Simulation summary

formula	case	method	remark	log10 of the net rate per site in s⁻¹, ignoring competing reactions (150 °C)	log10 of the net rate per site in s⁻¹, ignoring competing reactions (250 °C)	log10 of the net rate per site in s⁻¹, ignoring competing reactions (350 °C)
amorphous SiO2 with 4.1 OH per nm²	reaction [C4H10O3P]* + Ru(tmm)(CO)3 → [C4H10O3P]Ru(tmm)(CO)2* + CO (Ru(tmm)(CO)3 = tricarbonyl(trimethylenemethane)ruthenium) at a full inhibitor layer of butylphosphonic acid (bound by BuPO3H2 + OH* → PC4H10O3* + H2O; 3.4 per nm²), less one molecule per cell,, 1.45 nm² cell, gas at 10 Pa	transition-state theory on ωB97M-V//r²SCAN+rVV10	not checked against measurements; an unconfirmed saddle; one patch of a glass that a learned potential made; the slab has a lower form; with estimated vibrations	-11.9	-9.9	-8.6